Computed values

With HSEsol, we obtain for Ga2AlAs3 in P3m1 an E_f of -0.50 eV atom⁻¹.
With r²SCAN, we obtain for tetragonal Hf2TiGeO8 in I-4, tetragonal an electronic contribution to the dielectric constant of 4.86, a frequency of the lowest Γ-point optical mode of 132 1/cm, a max. Gamma-point phonon frequency (incl. LO/TO splitting) of 832 1/cm and a mean polar phonon frequency of 207 1/cm.
Calculations on rhombohedral NiPd3O6 in R3, rhombohedral with r2SCAN+U yield an E_f of -0.66 eV atom⁻¹.
Calculations on monoclinic YAsO3 in P21/c, monoclinic with HSE yield a calculated minimum direct energy gap of 5.11 eV and a bandgap calculated with spin–orbit coupling (SOC) of 4.83 eV.